Formula  Space group  Method  Result
La2PdZn3Ge4  P-4m2  DFT-r2SCAN  La 5d orbital occupancy per atom 2.3; mean energy of the filled lanthanum 5d states measured from the Fermi level -2.82 eV; La 4f orbital occupancy per atom 0.2; mean energy of the filled lanthanum 4f states measured from the Fermi level -1.76 eV; Pd 4d orbital occupancy per atom 9.3; mean energy of the filled palladium 4d states measured from the Fermi level -3.29 eV
TiZnAl2  P4/mmm, tetragonal  DFT-r2SCAN  Ti 3d orbital occupancy per atom 3.3; mean energy of the filled titanium 3d states measured from the Fermi level -1.83 eV; Zn 3d orbital occupancy per atom 9.9; mean energy of the filled zinc 3d states measured from the Fermi level -7.82 eV; Al 3p orbital occupancy per atom 2.5; mean energy of the filled aluminum 3p states measured from the Fermi level -3.86 eV
Na7Fe3O8  P-1, triclinic  r2SCAN+U  Fe 3d orbital occupancy per atom 5.8; VBM-referenced center of mass of the occupied Fe 3d partial DOS -4.90 eV; O 2p orbital occupancy per atom 5.3; VBM-referenced center of mass of the occupied O 2p partial DOS -2.09 eV
Rb5Hf2F13  C2/m, monoclinic  DFT-r2SCAN  Rb 4p orbital occupancy per atom 6.0; VBM-referenced center of mass of the occupied Rb 4p partial DOS -6.82 eV; Hf 5d orbital occupancy per atom 1.4; VBM-referenced center of mass of the occupied Hf 5d partial DOS -2.40 eV; F 2p orbital occupancy per atom 5.7; VBM-referenced center of mass of the occupied F 2p partial DOS -1.29 eV
HfCuAu2  Pmmn, orthorhombic  DFT-r2SCAN  Hf 5d orbital occupancy per atom 3.2; mean energy of the filled hafnium 5d states measured from the Fermi level -3.21 eV; Cu 3d orbital occupancy per atom 9.7; mean energy of the filled copper 3d states measured from the Fermi level -3.01 eV; Au 5d orbital occupancy per atom 9.5; mean energy of the filled gold 5d states measured from the Fermi level -5.45 eV
ordered K2AuSb0.5As0.5  Amm2, orthorhombic  r2SCAN+rVV10  Sb 5p orbital occupancy per atom 4.4; VBM-referenced center of mass of the occupied Sb 5p partial DOS -1.45 eV; As 4s orbital occupancy per atom 1.8; VBM-referenced center of mass of the occupied As 4s partial DOS -9.98 eV; As 4p orbital occupancy per atom 4.4; VBM-referenced center of mass of the occupied As 4p partial DOS -1.56 eV
LiPdGa2  Fm-3m, cubic  DFT-r2SCAN  Pd 4d orbital occupancy per atom 9.2; mean energy of the filled palladium 4d states measured from the Fermi level -3.96 eV; Ga 4s orbital occupancy per atom 1.1; mean energy of the filled gallium 4s states measured from the Fermi level -6.91 eV; Ga 4p orbital occupancy per atom 2.3; mean energy of the filled gallium 4p states measured from the Fermi level -3.65 eV
C24H26CuO4  P-1, triclinic  r2SCAN+rVV10  Cu 3d orbital occupancy per atom 9.2; VBM-referenced center of mass of the occupied Cu 3d partial DOS -2.44 eV; H 1s orbital occupancy per atom 0.7; VBM-referenced center of mass of the occupied H 1s partial DOS -5.73 eV; C 2p orbital occupancy per atom 2.8; VBM-referenced center of mass of the occupied C 2p partial DOS -5.19 eV